Simulation summary

C10H6B2N4F4 [#12]; r2SCAN+rVV10; hole mass (at 17° from a): 1.1 m_e; hole mass (at 17° from the normal to the ab plane): 14 m_e
Co1 I1 O6 Rh1 [#163]; DFT (r2SCAN); electron mass (in the ab plane): 0.87 m_e; electron mass (along c): 0.64 m_e